DFT results

- amorphous In-Zn oxide (In:Zn = 1:2), Zn atom (bonded to 4 O; 2.98 Å from the defect) at an O vacancy holding one H (charge -1; as H on metal; the missing O was bonded to 2 In and 2 Zn; nearest metals Zn at 1.9 Å, In at 1.9 Å, Zn at 2.4 Å, In at 2.6 Å and Zn at 3.0 Å): DFT-r2SCAN (remark: such values missed their lab check; a learned potential made the glass; it may ionize in a larger cell; metals trap two of the electrons, and in HSE06 such forms are almost never as stable as charge +1) nuclear quadrupole coupling constant C_Q of ⁶⁷Zn 18.1 MHz, ηQ 0.88
- amorphous gallium zinc oxide with an atomic Ga:Zn ratio of 1:5, Zn atom (bonded to 4 O; 2.54 Å from the defect) at interstitial H (charge -1; as a hydroxyl; nearest metals Zn at 2.5 Å, Zn at 2.5 Å, Zn at 3.3 Å, Zn at 3.4 Å and Zn at 3.6 Å): LAK on r²SCAN geometries (remark: such values missed their lab check; a learned potential made the glass; it may ionize in a larger cell; metals trap two of the electrons, and in HSE06 such forms are almost never as stable as charge +1) nuclear quadrupole coupling constant C_Q of ⁶⁷Zn 12.8 MHz